Computed values

| Compound | Functional | Averaged surface energy [J/m^2] | Contribution of the dominant facets to the total surface area [%] | Mean surface stress [N/m] |
|---|---|---|---|---|
| ZrC (B1) with C richness of 0.26 | VASP (PBEsol) | 1.92 | 77.0 | 2.28 |